[HSE06 on r2SCAN geometries] amorphous InGaZnO4 of low density (5.53 g/cm³), O atom (bonded to 3 In and 1 Zn; 2.98 Å from the defect) at an O vacancy (charge 0; the missing O was bonded to 3 In and 1 Ga; nearest metals In at 2.2 Å, Ga at 2.2 Å, In at 2.4 Å, In at 2.8 Å and In at 3.0 Å) (remark: such values missed their lab check; a learned potential made the glass): quadrupole coupling C_Q of ¹⁷O = 1.61 MHz